Computed values

hydrogen interstitial defect in amorphous In-Ga-Zn oxide of metal composition In:Ga:Zn = 3:1:1, sample average, EF set to the CBM, μ = ½E(H2)
functional: DFT (r2SCAN)
remark: a learned potential made the glass; the activation energy is too high, to judge by measurements
lowest formation energy plus long-range migration barrier (charge +1): -0.13 eV

amorphous In2O3 containing an H_i defect, 180-atom model no. 1, EF = E_CBM, chemical potential from ½H2
functional: HISS
remark: a learned potential made the glass; the activation energy is too high, to judge by measurements
lowest formation energy plus long-range migration barrier (charge +1): 0.02 eV

an O vacancy in amorphous In-Ga oxide (In:Ga = 2:1), 180-atom sample no. 1, Fermi level at the conduction band minimum, against ½O2
functional: DD-PBE0
remark: a learned potential made the glass; not checked against measurements
lowest formation energy plus long-range migration barrier (charge +2): 3.37 eV

V_O in low-density a-InGaZnO4 (5.24 g/cm³), 168-atom model no. 3, EF = E_CBM, chemical potential from ½O2
functional: HISS
remark: a learned potential made the glass; not checked against measurements; corrected for the glass's own relaxation
lowest formation energy plus long-range migration barrier (charge +2): 4.69 eV

an O vacancy in amorphous In-Ga oxide (In:Ga = 1:2), 180-atom sample no. 2, Fermi level at the conduction band minimum, against ½O2
functional: HISS
remark: a learned potential made the glass; not checked against measurements; corrected for the glass's own relaxation
lowest formation energy plus long-range migration barrier (charge +2): 5.27 eV

interstitial H in non-crystalline Ga-Zn oxide of metal ratio Ga:Zn = 1:2, 156-atom model no. 4, EF = E_CBM, chemical potential from ½H2
functional: HISS
remark: a learned potential made the glass; the activation energy is too high, to judge by measurements
lowest formation energy plus long-range migration barrier (charge +1): 1.11 eV

an O vacancy in amorphous Ga-Zn oxide (Ga:Zn = 2:1), 168-atom sample no. 8, Fermi level at the conduction band minimum, against ½O2
functional: HSE06 (relaxed in HSE06)
remark: a learned potential made the glass; not checked against measurements; the highest saddle's energy is only estimated; corrected for the glass's own relaxation
lowest formation energy plus long-range migration barrier (charge +2): 5.11 eV

an O vacancy in amorphous Ga-Zn oxide (Ga:Zn = 1:5), 150-atom sample no. 7, Fermi level at the conduction band minimum, against ½O2
functional: DFT (r2SCAN)
remark: a learned potential made the glass; not checked against measurements; corrected for the glass's own relaxation
lowest formation energy plus long-range migration barrier (charge +2): 3.51 eV

interstitial H in amorphous In-Ga-Zn oxide (In:Ga:Zn = 10:1:1), 177-atom sample no. 5, Fermi level at the conduction band minimum, against ½H2
functional: hybrid DFT (HSE06)
remark: a learned potential made the glass; the activation energy is too high, to judge by measurements
lowest formation energy plus long-range migration barrier (charge +1): -0.27 eV

an O vacancy in amorphous In-Ga-Zn oxide (In:Ga:Zn = 2:1:3), 162-atom sample no. 5, Fermi level at the conduction band minimum, against ½O2
functional: DD-PBE0
remark: a learned potential made the glass; not checked against measurements
lowest formation energy plus long-range migration barrier (charge +2): 3.80 eV

O-vacancy defect in a-In-Ga-Zn-O of metal composition In:Ga:Zn = 1:3:6 (atomic), 154-atom model no. 1, EF = E_CBM, chemical potential from ½O2
functional: DD-PBE0
remark: a learned potential made the glass; not checked against measurements
lowest formation energy plus long-range migration barrier (charge +2): 5.58 eV

V_O in a-In-Zn-O (In:Zn = 5:1), 174-atom model no. 3, EF = E_CBM, chemical potential from ½O2
functional: hybrid DFT (HSE06)
remark: a learned potential made the glass; not checked against measurements; corrected for the glass's own relaxation
lowest formation energy plus long-range migration barrier (charge +2): 2.30 eV

O-vacancy defect in a-In-Ga-Zn-O of metal composition In:Ga:Zn = 1:2:1 (atomic), sample average, EF set to the CBM, μ = ½E(O2)
functional: HISS
remark: a learned potential made the glass; not checked against measurements
lowest formation energy plus long-range migration barrier (charge +2): 5.01 eV

interstitial H in amorphous Ga2O3, 180-atom sample no. 6, Fermi level at the conduction band minimum, against ½H2
functional: DD-PBE0
remark: a learned potential made the glass; the activation energy is too high, to judge by measurements
lowest formation energy plus long-range migration barrier (charge +1): 1.65 eV

an O vacancy in amorphous In-Ga-Zn oxide (In:Ga:Zn = 1:1:4), 156-atom sample no. 6, Fermi level at the conduction band minimum, against ½O2
functional: hybrid DFT (HSE06)
remark: a learned potential made the glass; not checked against measurements; corrected for the glass's own relaxation
lowest formation energy plus long-range migration barrier (charge +2): 3.89 eV

interstitial H in amorphous In-Zn oxide (In:Zn = 1:3), 153-atom sample no. 7, Fermi level at the conduction band minimum, against ½H2
functional: DFT (r2SCAN)
remark: a learned potential made the glass; the activation energy is too high, to judge by measurements
lowest formation energy plus long-range migration barrier (charge +1): -0.21 eV